Calculated properties

With HSE06 on r2SCAN geometries, we obtain for an O atom (bonded to 3 In; 2.84 Å from the defect) at interstitial H (charge +1; as a hydroxyl; nearest metals In at 2.6 Å, In at 2.6 Å, In at 2.8 Å, In at 2.8 Å and In at 3.5 Å) in amorphous-phase In2O3 (remark: such values missed their lab check; a learned potential made the glass) a quadrupole coupling C_Q of ¹⁷O of 4.31 MHz.
With HSE06 on r2SCAN geometries, we obtain for an O atom (bonded to 3 In; to 3 In and 1 Ga without the defect; 1.54 Å from the defect) at interstitial H (charge +1; as a hydroxyl; nearest metals Ga at 2.3 Å, Ga at 2.5 Å, In at 2.7 Å, In at 3.1 Å and In at 3.3 Å) in amorphous In-Ga-O with In:Ga = 2:1 (remark: such values missed their lab check; a learned potential made the glass; includes a lasting rearrangement of the glass; the sign means little, as η is near 1) a quadrupole coupling C_Q of ¹⁷O of 2.25 MHz.
Calculations on an O atom (bonded to 1 In and 2 Ga at 1.85 to 2.18 Å) in a-InGaZnO (In:Ga:Zn = 2:2:1) (melt-quench model no. 3, without defects) with HSE06 on r2SCAN geometries (remark: such values missed their lab check; a learned potential made the glass) yield a quadrupole coupling C_Q of ¹⁷O of 4.36 MHz.
Calculations on an O atom (bonded to 1 In, 1 Ga and 1 Zn; 2.85 Å from the defect) at interstitial H (charge -1; as H on metal; nearest metals In at 1.8 Å, In at 1.9 Å, Zn at 2.8 Å, Zn at 3.0 Å and Zn at 3.3 Å) in amorphous InGaZnO4 with a low mass density of 5.24 g cm⁻³ with r²SCAN (remark: such values missed their lab check; a learned potential made the glass; usually not the lowest form at this charge; includes a lasting rearrangement of the glass) yield a quadrupole coupling C_Q of ¹⁷O of 4.76 MHz and a field-gradient asymmetry η of 0.62.
With r2SCAN with semicore states, we obtain for an O atom (bonded to 2 In and 1 Ga at 1.87 to 2.15 Å) in a-InGaZnO (In:Ga:Zn = 1:4:1) (melt-quench model no. 1, without defects) (remark: such values missed their lab check; a learned potential made the glass) a quadrupole coupling C_Q of ¹⁷O of 4.26 MHz.
Calculations on an O atom (bonded to 4 Zn at 1.97 to 2.02 Å) in amorphous In-Zn-O with In:Zn = 1:5 (melt-quench model no. 2, without defects) with r2SCAN with semicore states (remark: such values missed their lab check; a learned potential made the glass) yield a quadrupole coupling C_Q of ¹⁷O of 2.92 MHz.
With r²SCAN, we obtain for an O atom (bonded to 1 Ga and 2 Zn at 1.84 to 1.93 Å) (the higher in coupling of 2 such) in a-InGaZnO (In:Ga:Zn = 1:1:2) (melt-quench model no. 5, without defects) (remark: such values missed their lab check; a learned potential made the glass) a quadrupole coupling C_Q of ¹⁷O of 4.40 MHz and a field-gradient asymmetry η of 0.42.
With LAK on r2SCAN geometries, we obtain for an O atom (bonded to 1 In, 1 Ga and 1 Zn; 3.00 Å from the defect) at interstitial H (charge -1; as a hydroxyl; nearest metals Ga at 2.4 Å, Zn at 2.6 Å, In at 2.7 Å, In at 2.7 Å and Zn at 3.0 Å) in a-InGaZnO (In:Ga:Zn = 1:3:6) (remark: such values missed their lab check; a learned potential made the glass; metals trap two of the electrons, and in HSE06 such forms are almost never as stable as charge +1) a quadrupole coupling C_Q of ¹⁷O of 2.20 MHz.